{"compound": "Ru(EtCp)2 adsorbed on Ru(10-15) precovered with 5.9 NH per nm²", "system": "1.69 nm² cell", "method": "rev-vdW-DF2", "remark": "this method missed its lab check on clean surfaces; the layer rearranges into a higher form than its reference, and a lower one may exist; an adsorbate's ring lies on the surface, and has nearly left its metal; an adsorbed state may be short-lived; the search may have missed a lower arrangement of the layer", "adsorption energy (negative if bound) [eV]": -1.26, "change in adsorption energy from the clean surface (positive if weaker) [eV]": 1.82}
{"compound": "Si3H8 on Si-terminated CoSi2(111) with 1.3 iPr-amd nm⁻² preadsorbed", "system": "1.49 nm² cell, iPr-amd: N,N'-diisopropylacetamidinate", "method": "rev-vdW-DF2", "remark": "this method missed its lab check on clean surfaces", "adsorption energy (negative if bound) [eV]": -0.40}